Computed values

At the DD-PBE0 on HSE06 geometries level, the Al_Si–C_Si complex in 3C-SiC in F-43m (3C polytype, charge 0, spin 1/2, about Cs symmetry, nucleus: C with 3 Si at 1.85 to 1.87 Å and 1 Al at 1.95 Å, 3.27 Å from the atom with the most spin, mean of 2 alike) shows an isotropic HFCC for ¹³C of 6.31 MHz, an axial component b of the carbon-13 hyperfine tensor (A∥ = a + 2b) of 5.95 MHz and a N↑ − N↓ in the atom's Voronoi cell of 0.054 electrons.

According to HSE06 on r2SCAN geometries, a Zn atom (bonded to 4 O; 3.52 Å from the defect) at an O vacancy holding two H (charge +2; as one H on metal and a hydroxyl; the missing O was bonded to 1 In and 2 Zn; nearest metals Zn at 1.7 Å, In at 2.1 Å, Zn at 2.5 Å, In at 3.4 Å and In at 3.5 Å) in amorphous InZnO_x (In/Zn = 2/1) (remark: such values missed their lab check; a learned potential made the glass; the sign means little, as η is near 1) has a ⁶⁷Zn quadrupolar coupling constant C_Q of -17.5 MHz.

At the PW6B95-D3(BJ)//ωB97X-D3(BJ) level, gaseous Rh(CH3O)2F4 (remark: the doublet is spin-contaminated, so the true gap may be twice this) shows an energy of the doublet relative to the quartet of 6.6 kJ mol⁻¹.

At the rev-vdW-DF2 level, CH2CNH* dissociating to CH2CN* + H* on Al/Cu-terminated η2-CuAl(001) (b < c < a) (remark: not checked against measurements) shows a ΔE_r (each adsorbed species calculated separately) of 0.40 eV.

At the PBEsol on r2SCAN geometries level, the B recoil in BN in F-43m (51.4 eV transferred to an atom coordinated to 4 N, single event, 184 atoms per cell, 0 K, initial momentum along [1 1 0.17], 28° off the direction to a bonded atom, B lying 2.5 Å downrange at a lateral offset of 0.3 Å) (remark: not checked against measurements) shows a stored defect energy after relaxation of 14.05 eV.

At the r2SCAN level, an In atom (neighbours O at 2.09, 2.14, 2.17, 2.20 and 2.36 Å; H at 1.95 Å; nearest metal Ga at 3.06 Å; 1.95 Å from the defect) at an O vacancy holding one H (charge +1; as H on metal; the missing O was bonded to 4 In; nearest metals In at 2.2 Å, In at 2.2 Å, In at 2.5 Å, In at 2.6 Å and Ga at 3.6 Å) in amorphous InGaO_x (In/Ga = 2/1) (remark: such values missed their lab check, which had only other elements; a learned potential made the glass) shows a nuclear quadrupole interaction constant C_Q(¹¹⁵In) of 88 MHz and an EFG asymmetry parameter η of 0.48.

At the harmonic transition-state theory on optB88-vdW//rev-vdW-DF2 level, the surface reaction HCOOH_ads → CHOH_ads + O_ads on Ru(10-15) with 8.9 × 10¹⁴ cm⁻² of preadsorbed CO (lateral cell area: 1.35 nm²) (remark: the same calculation in rev-vdW-DF2 missed its lab check on clean surfaces' barriers; the barrier may be too high, as the path starts above the reactants' lowest state; the layer rearranges into a higher form than its reference, and a lower one may exist; the search may have missed a lower arrangement of the layer) shows a base-10 logarithm of the reaction probability per incident gas molecule at 300 °C, if not blocked by the layer of -9.8.

According to LAK on r2SCAN geometries, an O atom (bonded to 1 Ga and 2 Zn at 1.83 to 1.93 Å) in amorphous GaZnO_x (Ga/Zn = 1/2) (quenched structure 3, no defects) (remark: such values missed their lab check; a learned potential made the glass) has an oxygen-17 quadrupolar coupling C_Q of 4.04 MHz.

At the r2SCAN level, the N_O–v_O complex in monoclinic Ga2O3 (first O site 4-coordinate by Ga, mean 2.01 Å, second O site 4-coordinate by Ga, mean 2.01 Å, spin-only moments 1 μB (charge +2) and 0 μB (charge +1), charge +2 in a higher-lying local minimum) (remark: the host also self-traps holes; such energies were too low in their lab check) shows a vertical photoionization energy for hole emission from charge state +2 of 1.71 eV.

At the HSE06 level, the C_N–N_O complex in sinoite (Si2N2O) (charge -1, spin 1/2, about C1 symmetry, nucleus: Si with 4 N at 1.62 to 1.77 Å, 4.38 Å from the atom with the most spin) (remark: the isotropic part lacks core polarization) shows a weakest principal silicon-29 hyperfine coupling of -22.7 MHz, a ²⁹Si A-tensor principal component of second-largest magnitude of -22.8 MHz and a largest-magnitude principal component of A(²⁹Si) of -30.2 MHz.

According to transition-state theory on PBEsol, an Ag monomer on Rh(110) (remark: the same calculation in r2SCAN+rVV10 missed its lab check on barriers) has a hopping rate per path in the second easiest direction at 25 °C of 2.9e-06 s⁻¹, a hopping rate per path in the second easiest direction at 100 °C of 0.012 s⁻¹, a hopping rate per path in the second easiest direction at 250 °C of 160 s⁻¹ and a hopping rate per path in the second easiest direction at 400 °C of 31000 s⁻¹.

According to rev-vdW-DF2, an ordered monolayer of the thiol C18H38S (R-SH → RS* + ½ H2, R = octadecyl) on theta-TaN(0001) terminated by Ta (2-molecule cell, 5.38 molecules/nm²) (remark: this kind of calculation missed its lab check; such tilts were far too large) has an avg. tail tilt vs. surface normal of 26 °.

At the harmonic transition-state theory on r2SCAN+rVV10//rev-vdW-DF2 level, CNH2* decomposition to NH2* + C* on Si-terminated HfSi (210) (axes ordered b < c < a) (remark: the same calculation in rev-vdW-DF2 missed its lab check on barriers; the surface itself rearranges) shows a log10 of the reverse rate coefficient in s⁻¹ per surface site at 300 °C, for unit coverages of the reacting species of 1.5.

According to r2SCAN, zinc blende GaN with Li on 4.17% of the cation sites and Hf on 8.33% of the cation sites (stress-free, one quasi-random Ga42Hf4Li2N48 cell) (remark: not checked against measurements) has an E − E_wz of 49.5 meV per formula unit.

According to r2SCAN+rVV10, the point defect W_Mg in ordered Mg0.5Zn0.5Se in P-4m2 (ordered alloy) (remark: this charge state isn't settled) has a r_min(W–Se), charge state q = +3 of 2.40 Å, a Δr(W) from the lattice site, q = +3 of 0.01 Å, a r_min(W–Se), charge state q = +2 of 2.43 Å, a Δr(W) from the lattice site, q = +2 of 0.01 Å, a r_min(W–Se), charge state q = +1 of 2.50 Å and a Δr(W) from the lattice site, q = +1 of 0.04 Å.

According to r2SCAN, (100) cleavage with Ru replacing Cu atoms at the fracture plane in Cu in Fm-3m (Ru coverage 3.92 atoms nm⁻² or 1 per 4 primitive 1×1 cells, no net cell charge, cleavage through a 1.79 Å interlayer gap) has a normal traction T_n at rigid opening δ = 2.2 Å of 4.97 GPa.

According to PBEsol, Bi segregated to the coincidence interface between Cu(111) and Ti(0001) (one solute atom per 0.66 nm², with Ti strained -0.6% and -0.6% to fit a 4:3 surface-cell match at 30° rotation) (remark: not checked against measurements; an idealized interface, with no sites tried inside the Ti) has a min E_seg vs. substitutional solute in bulk Cu (E_seg < 0: segregation favored) of -0.46 eV.

According to HSE06, near-interface N_O in a-SiO2/a-InGaZnO4 (model 2) (z = 6.4 Å into amorphous InGaZnO4, with z = 0 at interface 1) (remark: one site in one model; shallow levels aren't counted; includes a wider rearrangement of the stack; a more oxidized form may be more stable) has an equilibrium charge state for E_F = E_VBM of a-InGaZnO4 of 5 e.

According to rev-vdW-DF2//r2SCAN+rVV10, the removal of one surface atom as GeCl(g) on Ge(111):H, one H on each top Ge atom, after substituting Cl for 4.8 H per nm² (A = 1.25 nm² per surface cell) (remark: not checked against measurements; an upper bound) has a lowest removal energy found among the sites, with any ligands supplied by the surface of 3.90 eV.

At the HSE06 level, an O vacancy with one H 2.6 Å away (charge 0; as H on metal; the missing O was bonded to 2 In and 1 Ga; the metals nearest to the vacant site are Ga at 1.9 Å, In at 2.3 Å, In at 2.3 Å, Ga at 3.0 Å and In at 3.4 Å) in amorphous InGaO_x (In/Ga = 3/1) (remark: not checked against measurements; a learned potential made the glass) shows an energy with respect to the mean of the two adjacent charge states (positive means this state is never stable) of 1.61 eV.

According to r2SCAN, vacancy-mediated migration of Au in MoC in P-6m2 (C-site substitutional–vacancy pair, vacancy also on the C site) has a Bader charge on Au at the saddle point of -0.79 e, a magnetic moment of Au at the transition state of 0 μB, a relaxation volume at the saddle point of 18.8 Å3, a nearest gold-molybdenum distance at the transition state of 2.39 Å and a nearest gold-carbon distance at the transition state of 2.84 Å.

According to DD-r2SCAN, Ga on Al's site next to interstitial H in alpha-Al2O3 in R-3c (net spin 0 μB at charge +1 and 1 μB at charge 0, in a metastable form at charge 0) (remark: one charge is never the lowest (negative U); such values missed their lab check) has a vertical electron photoionization energy of the defect in charge state 0 of 4.10 eV and a vertical luminescence energy for valence-band hole capture, initial defect charge 0 of 6.05 eV.

According to PBEsol ΔSCF on HSE06 geometries, a Si atom (bonded to 2 Si at 2.33 Å and 2 Ge at 2.38 to 2.39 Å; 2.7 Å from the defect's centre; 7.8 Å into the Si0.5Ge0.5 from the interface) at interstitial H (charge -1; 7.5 Å into the Si0.5Ge0.5 from the interface) in a stack of heteroepitaxial Si0.5Ge0.5 on Si(001) constrained to the substrate's in-plane lattice constant (remark: atoms' shifts narrowly missed their lab check; one small model of the interface; the frozen core made Si's shifts 12% too large in test molecules) has a ΔE_B(Si 2p) relative to the same atom in the defect-free system of -0.35 eV, a Si 2p initial-state shift referenced to the same atom without the defect of -0.33 eV and a Si 2p ΔBE, final-state part (with defect minus without, same atom) of -0.02 eV.

According to HSE06, an O vacancy with added H near the interface of orthorhombic HfO2(100) on amorphous SiO2 (0.7 Å into the orthorhombic HfO2 from interface 1) (remark: one site in one model; a metastable level; this method missed its lab check) has a (+1/0) charge transition level above the VBM of orthorhombic HfO2 of 5.62 eV and a (0/-1) charge transition level above the VBM of orthorhombic HfO2 of 5.49 eV.

At the r2SCAN+rVV10 level, the band of the antisymmetric Hf-O stretch of O bonded to four Hf (one mode per cell) at the reacting site before the step O-H* + O-Hf(OH)3* → (O)2Hf(OH)2* + H2O (earlier: HfCl4 binds at O-H and loses Cl as HCl, then H2O replaces the grafted group's Cl with OH, releasing HCl (three times)) on hydroxylated m-HfO2(-111) surface (OH coverage: 2.3 nm⁻² terminal, 2.3 nm⁻² bridging) (A_cell = 1.3 nm²) (remark: not checked against measurements; less sure, as it couples to atoms that were held) shows an IR intensity per cell with the field normal to the surface of 3.7 km/mol.

According to r2SCAN, an In atom (bonded to 4 O and 1 H; to 5 O without the defect; 1.91 Å from the defect) at an O vacancy holding one H (charge -1; as H on metal; the missing O was bonded to 2 In and 2 Zn; nearest metals Zn at 1.9 Å, In at 1.9 Å, Zn at 2.4 Å, In at 2.6 Å and Zn at 3.0 Å) in amorphous InZnO_x (In/Zn = 1/2) (remark: not checked against measurements; a learned potential made the glass; it may ionize in a larger cell; metals trap two of the electrons, and in HSE06 such forms are almost never as stable as charge +1; without the cell's charged background, about 0.2 eV higher per unit of positive charge; with the core hole its sign may differ) has an initial-state In 1s core-level shift (CLS) from the mean In binding energy in the defect-free film of 0.09 eV and an initial-state In 1s core-level shift (CLS) from the same atom's binding energy in the pristine structure of -0.05 eV.

According to HSE06 ΔSCF on r2SCAN geometries, the metal atom (of those within 4 Å) whose 1s level changes most at an O vacancy (charge +2) in InGaZnO4 with an amorphous structure (remark: not checked against measurements; a learned potential made the glass; some sites include a lasting rearrangement of the glass) has a 1-sigma scatter of the In 3d core-electron binding energy shift (ΔCEBE) across 24 sites where the atom concerned is indium of 0.25 eV and a 1-sigma scatter of the Zn 2p core-electron binding energy shift (ΔCEBE) across 36 sites where the atom concerned is zinc of 0.46 eV.

According to r2SCAN, monoclinic (P21/c) Hf0.75Zr0.25O2 with Si on 6.25% of the cation sites (stress-free, one quasi-random Hf23Zr7Si2O64 cell) (remark: not checked against measurements) has an average ion-clamped dielectric constant ε_∞ of 4.52.

At the transition-state theory on r2SCAN+rVV10 level, a Ge monomer on Pt(100) (remark: this method missed its lab check on barriers) shows an adatom hop rate per path along the easy diffusion direction at 25 °C of 1.1e-05 s⁻¹, an adatom hop rate per path along the easy diffusion direction at 100 °C of 0.037 s⁻¹, an adatom hop rate per path along the easy diffusion direction at 250 °C of 400 s⁻¹ and an adatom hop rate per path along the easy diffusion direction at 400 °C of 69000 s⁻¹.

At the r2SCAN level, Fe on Ti's site in rutile TiO2 in P42/mnm (net spin 3 μB at charge +1 and 4 μB at charge 0) (remark: one charge is never the lowest (negative U); the spin is unsure; depends on the cell's size; the host itself traps this carrier about as well; this method missed its lab check) shows a (0/+) donor level above the valence band of 0.37 eV and a (0/+) donor level below the conduction band of 1.84 eV.

At the optB88-vdW//rev-vdW-DF2 level, Al(CH3)2F at Al-terminated ZrAl3(110) (D0₂₃ phase) (remark: the same calculation in rev-vdW-DF2 missed its lab check; some starts fell apart, so it may be short-lived) shows an adsorbate binding energy (negative = attractive) of -1.51 eV and a formation energy (reference phases: Al(s), CH4(g), HF(g), H2(g)) of -1.85 eV.

According to r2SCAN+rVV10, the removal of one surface atom as AlF3(g) on initially clean NiAl(110) after adsorption of 17.3 F atoms per nm² (A = 0.92 nm² per surface cell) (remark: not checked against measurements; a rebuilt layer, which a real surface needn't reach; an upper bound) has a lowest removal energy found among the sites, with any ligands supplied by the surface of 3.45 eV.